dissociation of adsorbed CO into adsorbed C and O atoms on Mo(110) with 12.5 preadsorbed CO per nm², cell cross-section 1.12 nm^2 by rev-vdW-DF2 (remark: the barrier may be too high, as the path starts above the reactants' lowest state) -> length of the breaking C-O bond in the transition state 1.82 angstrom, TS imaginary mode frequency with a frozen slab (absolute value) 427 cm^-1, Bader charge on the adsorbate in the transition state (net) -1.82 e, zero-point energy contribution to the forward activation barrier -0.06 eV
CH3C(O)O(a) → CH3CO(a) + O(a) on the Rh(111) facet by rev-vdW-DF2 -> length of the breaking C-O bond in the transition state 1.74 angstrom, TS imaginary mode frequency with a frozen slab (absolute value) 392 cm^-1, Bader charge on the adsorbate in the transition state (net) -0.77 e, zero-point energy contribution to the forward activation barrier -0.07 eV
elementary step CHOH* + * → CH* + OH* on Ru(10-15) by rev-vdW-DF2 -> length of the breaking C-O bond in the transition state 1.82 angstrom, TS imaginary mode frequency with a frozen slab (absolute value) 396 cm^-1, Bader charge on the adsorbate in the transition state (net) -0.61 e, zero-point energy contribution to the forward activation barrier -0.05 eV